Computed values

When OsMn2Tc (311) [P4/mmm] is calculated with r2SCAN, the surface formation energy is 2.69 J m⁻². When NbTiLa2O3N3 (01-12) [R3] is calculated with r2SCAN, the surface formation energy is 1.49 J m⁻².